First-principles data

With GGA-PBEsol, we obtain for cubic Ti$_{2}$WRu (Fm$\bar{3}$m) a bulk resistivity at room temperature of 9.2 μΩ-cm.